Computed values

Compound, Symmetry, System, Method, Remark, Energy of substitution [eV]
AlScO3, R3c, "Ga_Al center, substitution level 1/8", r²SCAN, -, 3.30
Ni2Fe, I4/mmm, "Cr_Fe center, substitution level 1/9", GGA-PBEsol, doubtful, 0.13
Sc2O2Se, I4/mmm, "I_Se center, substitution level 1/5", WC, doubtful: it includes the strain energy of another functional's geometry, 0.86
W3MoS2Se6, P3m1, "As substituting for S (next to 3 Mo), 1 in 6", PBE+D3(BJ), -, 1.85
GaAlCO, P3m1, "Zn substituting for Al, 1 in 9", PET-MAD-S 1.6 (machine-learned potential), -, 0.58
Ba2ZrSnO6, P4/mmm, "Bi substituting for Zr, 1 in 4", MACE-MPA-0 (machine-learned potential), -, 7.51
inverse spinel Mg2SnO4, Imma, "In substituting for Sn, 1 in 4", r²SCAN+rVV10, doubtful: it includes the strain energy of another functional's geometry, 2.61
NbHf2CN2, P3m1, "Zr_Hf center (next to 6 N), substitution level 1/8", PET-OMat-S (machine-learned potential), -, 0.06
SnNaP, P63mc, "Bi_Sn center, substitution level 1/8", GGA-PBE, -, 0.84
HfNb3C4, R-3m, "Cr substituting for Nb (site 2 of 2), 1 in 12", PET-OMat-S (machine-learned potential), -, 1.86
NbSiAs, P4/nmm, "In_Si center, substitution level 1/8", r²SCAN, -, 1.96
C14 Os2Sc, -, "Ti_Sc center, substitution level 1/12", MACE-MPA-0 (machine-learned potential), -, 0.59